Calculated properties

1. NaLiTa₂O₆ (Cmmm): MACE-MPA-0 (machine-learned potential) (remark: doubtful: the cell and its end members may not have kept one structure) energy of mixing from NaTaO3 and LiTaO3 in the P4/mbm structure 4.581 meV/atom